DFT results

When the (100) surface of Rh2CoNi2Al5 (space group C2/m) (11.7 Å film) is calculated with PW91, the workfunction is 4.08 eV.